Calculated properties

P-3m1 La2O3(0001) on P63/mmc InSe(0001) was studied in r2SCAN+rVV10 with HSE06 band edges, where its VBO (La2O3 − InSe) equals -0.315 eV and its CBO (La2O3 − InSe) equals 3.84 eV.
Within r2SCAN+rVV10 with HSE06 band edges, a Bi2S3(100)/Bi2GeO5(110) heterostructure is found to have a VBO (Bi2S3 − Bi2GeO5) of 1.01 eV and a CBO (Bi2S3 − Bi2GeO5) of -0.893 eV.
a GaAs(110)/La2Zr2O7(110) heterostructure was studied in r2SCAN+rVV10 with HSE06 band edges, where its VBO (GaAs − La2Zr2O7) equals 3.43 eV and its CBO (GaAs − La2Zr2O7) equals -0.816 eV.
Within r2SCAN+rVV10 with HSE06 band edges, a HfS2(0001)/Si(110) heterostructure, lattice match 2 is found to have a VBO (HfS2 − Si) of -0.557 eV and a CBO (HfS2 − Si) of 0.173 eV.
a Na2Se(111)/GaAs(111)B heterostructure, lattice match 2 was studied in r2SCAN+rVV10 with HSE06 band edges, where its VBO (Na2Se − GaAs) equals -1.12 eV and its CBO (Na2Se − GaAs) equals 0.518 eV.
Within r2SCAN+rVV10 with HSE06 band edges, Fm-3m ScN(100) on R-3m TlBiTe2(10-14) is found to have a VBO (ScN − TlBiTe2) of -0.202 eV and a CBO (ScN − TlBiTe2) of 0.525 eV.
F-43m SiC(110) on R-3m RbHoO2(10-14) was studied in r2SCAN+rVV10 with HSE06 band edges (remark: 4f levels left out), where its VBO (SiC − RbHoO2) equals 1.83 eV and its CBO (SiC − RbHoO2) equals -1.01 eV.
Within r2SCAN+rVV10 with HSE06 band edges, Pnma SrCO3(001) on R-3m Ba3Nb2O8(0001) is found to have a VBO (SrCO3 − Ba3Nb2O8) of -0.0190 eV and a CBO (SrCO3 − Ba3Nb2O8) of 0.193 eV.
an AgScSe2(10-12)/OsAl2(110) heterostructure was studied in r2SCAN+rVV10 with HSE06 band edges, where its VBO (AgScSe2 − OsAl2) equals -0.634 eV and its CBO (AgScSe2 − OsAl2) equals -0.318 eV.
Within r2SCAN+rVV10 with HSE06 band edges, a PdSe(001)/Cu3TaTe4(100) heterostructure is found to have a VBO (PdSe − Cu3TaTe4) of 0.204 eV and a CBO (PdSe − Cu3TaTe4) of -0.520 eV.
Within r2SCAN+rVV10 with HSE06 band edges, a MoSe2(0001)/MgF2(101) heterostructure is found to have a VBO (MoSe2 − MgF2) of 5.25 eV and a CBO (MoSe2 − MgF2) of -2.98 eV.
a tetragonal HfO2(100)/monoclinic BiVO4(010) heterostructure, lattice match 2 was studied in r2SCAN+rVV10 with HSE06 band edges, where its VBO (HfO2 − BiVO4) equals -0.357 eV and its CBO (HfO2 − BiVO4) equals 2.81 eV.